DFT results

When SiO2 (No. 92) (α-cristobalite, uniaxial tension along [110], other stresses relaxed) is calculated with r2SCAN meta-GGA, the ε_trans (⊥ load, ⊥ [001]) at ε_axial = +1% is 0.0 %, the ε_trans (⊥ load, ⊥ [001]) at ε_axial = +2.5% is -0.1 % and the ε_trans (⊥ load, ⊥ [001]) at ε_axial = +5% is 0.1 %.
When AlN (No. 216) (under uniaxial tension along [100], all other stress components relaxed) is calculated with r2SCAN meta-GGA (remark: past the first instability in r2SCAN), the ε_trans (⊥ load, ⊥ [010]) at ε_axial = +22.5% is -4.3 %, the ε_trans (⊥ load, ⊥ [010]) at ε_axial = +25% is -4.4 %, the ε_trans (⊥ load, ⊥ [010]) at ε_axial = +27.5% is -4.5 %, the ε_trans (⊥ load, ⊥ [010]) at ε_axial = +30% is -4.5 %, the ε_trans (⊥ load, ⊥ [010]) at ε_axial = +32.5% is -4.4 % and the ε_trans (⊥ load, ⊥ [010]) at ε_axial = +35% is -4.3 %.
When BeSe (F-43m) (in tension along [100], other stresses relaxed) is calculated with r2SCAN meta-GGA, the [010] lateral strain at a longitudinal tensile strain of 1% is -0.3 %, the [010] lateral strain at a longitudinal tensile strain of 2.5% is -0.7 %, the [010] lateral strain at a longitudinal tensile strain of 5% is -1.3 %, the [010] lateral strain at a longitudinal tensile strain of 7.5% is -1.8 %, the [010] lateral strain at a longitudinal tensile strain of 10% is -2.2 % and the [010] lateral strain at a longitudinal tensile strain of 12.5% is -2.6 %.
When an ordered substitutional alloy with Mn occupying 1/8 of the In sites in InP (No. 216) (In7MnP8 (F-43m), uncharged cell, stretched in the [111] direction with all other strains free to relax) is calculated with r2SCAN meta-GGA, the ε_trans (⊥ load, ⊥ [1-10]) at ε_axial = +15% is -2.6 %, the ε_trans (⊥ load, ⊥ [1-10]) at ε_axial = +17.5% is -2.7 %, the ε_trans (⊥ load, ⊥ [1-10]) at ε_axial = +20% is -2.6 % and the ε_trans (⊥ load, ⊥ [1-10]) at ε_axial = +22.5% is -2.4 %.
When NbAl3 (No. 139) (D0₂₂, uniaxial tension along [001], other stresses relaxed) is calculated with r2SCAN meta-GGA, the [100] lateral strain at a longitudinal tensile strain of 15% is -1.1 %.
When WS2 (P63/mmc) (2H polytype, in tension along [10-10], other stresses relaxed) is calculated with r²SCAN+rVV10, the ε_trans (⊥ load, ⊥ [-12-10]) at ε_axial = +30% is -4.3 %.
We ran r2SCAN meta-GGA on Be (No. 194) (under uniaxial tension along [0001], all other stress components relaxed) and found that its [2-1-10] lateral strain at a longitudinal tensile strain of 15% is -1.2 %, its [2-1-10] lateral strain at a longitudinal tensile strain of 17.5% is -1.6 %, its [2-1-10] lateral strain at a longitudinal tensile strain of 20% is -1.9 %, its [2-1-10] lateral strain at a longitudinal tensile strain of 22.5% is -2.1 % and its [2-1-10] lateral strain at a longitudinal tensile strain of 25% is -2.3 %.
We ran r2SCAN meta-GGA on CaO (Fm-3m) (in tension along [111], other stresses relaxed) (remark: past the first instability in r2SCAN) and found that its ε_trans (⊥ load, ⊥ [1-10]) at ε_axial = +20% is -1.9 %, its ε_trans (⊥ load, ⊥ [1-10]) at ε_axial = +22.5% is -1.7 %, its ε_trans (⊥ load, ⊥ [1-10]) at ε_axial = +25% is -1.5 %, its ε_trans (⊥ load, ⊥ [1-10]) at ε_axial = +27.5% is -1.1 %, its ε_trans (⊥ load, ⊥ [1-10]) at ε_axial = +30% is -0.7 % and its ε_trans (⊥ load, ⊥ [1-10]) at ε_axial = +32.5% is -0.4 %.
When TaAl3 (No. 139) (D0_22, uniaxial-stress compression along [110], lateral stresses relaxed to zero) is calculated with r2SCAN meta-GGA (remark: past the first instability in r2SCAN), the ε_trans (⊥ load, ⊥ [001]) at ε_axial = −26% is 2.6 %, the ε_trans (⊥ load, ⊥ [001]) at ε_axial = −28% is 2.8 % and the ε_trans (⊥ load, ⊥ [001]) at ε_axial = −30% is 3.4 %.
We ran r2SCAN meta-GGA on an ordered substitutional alloy with Ir occupying 1/16 of the Cu sites in Cu (No. 225) (neutral Cu15Ir cell with Im-3m symmetry, [110] tension, lateral contraction and shears free to relax) and found that its ε_trans (⊥ load, ⊥ [001]) at ε_axial = +8.8% is 2.4 % and its ε_trans (⊥ load, ⊥ [001]) at ε_axial = +10% is 3.1 %.
When CrSi2 (No. 180) (C40 crystal, stretched in the [2-1-10] direction, cell otherwise free to relax) is calculated with r2SCAN meta-GGA, the [0001] lateral strain at a longitudinal tensile strain of 15% is -3.3 %, the [0001] lateral strain at a longitudinal tensile strain of 17.5% is -4.0 %, the [0001] lateral strain at a longitudinal tensile strain of 20% is -4.8 % and the [0001] lateral strain at a longitudinal tensile strain of 22.5% is -6.0 %.
We ran DFT (PBEsol) on Co (No. 194) (under uniaxial tension along [2-1-13], all other stress components relaxed) (remark: past the first instability in PBEsol) and found that its ε_trans (⊥ load, ⊥ [01-10]) at ε_axial = +8.8% is -3.8 %, its ε_trans (⊥ load, ⊥ [01-10]) at ε_axial = +10% is -4.5 %, its ε_trans (⊥ load, ⊥ [01-10]) at ε_axial = +10.6% is -5.1 %, its ε_trans (⊥ load, ⊥ [01-10]) at ε_axial = +11.2% is -5.7 %, its ε_trans (⊥ load, ⊥ [01-10]) at ε_axial = +11.9% is -6.3 % and its ε_trans (⊥ load, ⊥ [01-10]) at ε_axial = +12.5% is -7.2 %.
When TiAl (No. 123) (L1_0 structure, uniaxial compression along [001], other stresses relaxed) is calculated with r2SCAN meta-GGA (remark: past the first instability in r2SCAN), the ε_trans (⊥ load, ⊥ [100]) at ε_axial = −12% is 5.1 % and the ε_trans (⊥ load, ⊥ [100]) at ε_axial = −14% is 6.3 %.